First-principles data

YCuP (space group P-6m2) | optPBE-vdW | volume per atom 18 Å³ per atom
orthorhombic La₃P₂S (space group Immm) | PBEsol | volume per atom 26 Å³ per atom
monoclinic CdMg₃S₂Te₂ (space group Pm) | PBEsol | volume per atom 28 Å³ per atom
tetragonal Sr₄Sc₄In₃Ga (space group I4mm), [110] axis strained uniaxially by -2% | r2SCAN | volume per atom 31 Å³ per atom